1. MgZn4S4Se (R3m), +3% uniaxial strain along [0001]: PBE electron effective mass 0.17 electron masses
2. monoclinic InN8Sc3Y4 (P2/m, monoclinic), uniaxial strain ε = +2% along [001]: PBEsol (remark: doubtful) electron effective mass 0.23 electron masses
3. Bi2GeTe4, 2D slab, +2% uniaxial strain along the shortest lattice vector: PW91 electron effective mass 0.13 electron masses
4. hexagonal AsBGaN (P-6m2, hexagonal): vdW-DF-cx electron effective mass 0.19 electron masses
5. rhombohedral Ga2LaO6Y (R32, rhombohedral), pressure: 5 GPa: PBE electron effective mass 0.51 electron masses
6. tetragonal Al2As3Ga (I-4m2, tetragonal), +3% isotropic strain within the (110) plane: PBEsol+D3 electron effective mass 0.08 electron masses
7. orthorhombic Al2NbO8Ta (Pnc2, orthorhombic), +1.5% isotropic strain within the (100) plane: PBEsol electron effective mass 1.03 electron masses
8. monoclinic PtS4Ti (P2/m, monoclinic): PBE+D3(BJ) (remark: doubtful: the gap is so narrow that the bands may be inverted) electron effective mass 0.38 electron masses